| Crystal | Symmetry | Method | Effective mass of electrons [m_e] |
|---|---|---|---|
| Na₂PdPtP₂S₈ | Fmmm | HSE12 | 0.53 |
| ScAl4N5 | I-4m2 | r2SCAN+rVV10 | 0.50 |